Simulation summary

LaAu2Al (space group R-3m, rhombohedral) was studied in mBEEF, where its calculated band gap equals 0.00 eV.

BaSr2Ca2O5 (space group C2/m, monoclinic) was studied in HISS+SOC, where its calculated band gap equals 5.18 eV.

Ti4NiAg (space group Cmmm, orthorhombic) was studied in DFT (r2SCAN), where its calculated band gap equals 0.00 eV.

CaLaAsSe (space group R3m) was studied in rev-vdW-DF2, where its calculated band gap equals 0.75 eV.

Within HISS, Hf2Nb2VN5 (space group P3m1, trigonal) is found to have a calculated band gap of 0.00 eV.

Within hybrid DFT (HSE06), CaMgPt2Al (space group I-4m2, tetragonal) is found to have a calculated band gap of 0.00 eV.

Within r2SCAN+rVV10, ScZrNi2 (space group P4/mmm) (on the lattice of ScZrRu2) is found to have a calculated band gap of 0.00 eV.

Within DFT (r2SCAN), KLiTe (space group P4/nmm, tetragonal) is found to have a calculated band gap of 3.12 eV.

Within DFT (r2SCAN), CdLa3Y2 (space group P4/mmm) is found to have a calculated band gap of 0.00 eV.

CdMg3ZnS2Te3 (space group Cm) (-1.6% biaxial strain in the (001) plane) was studied in TASK, where its calculated band gap equals 2.69 eV.

Within hybrid DFT (HSE06), Na2Be2SbAs (space group P-6m2, hexagonal) (1 + 1 superlattice) is found to have a calculated band gap of 1.32 eV.

NiAuBi3 (space group P21/m) (+2.25% shear strain between [010] and [001]) was studied in mBEEF, where its calculated band gap equals 0.00 eV.

Ca2Co2BSi (space group Immm, orthorhombic) (-3% biaxial strain in the (100) plane, other dimensions held) was studied in DFT-PBEsol, where its calculated band gap equals 0.00 eV.

CuZn2GaTe4 (space group I-42m, tetragonal) was studied in DFT (r2SCAN), where its calculated band gap equals 1.13 eV.

Y2ScN3 (space group Immm, orthorhombic) was studied in DFT (LDA) (remark: doubtful: the gap is so narrow that the bands may be crossed or inverted), where its calculated band gap equals 0.04 eV.

Within hybrid DFT (HSE06), RbICl (space group P-1, triclinic) is found to have a calculated band gap of 2.88 eV.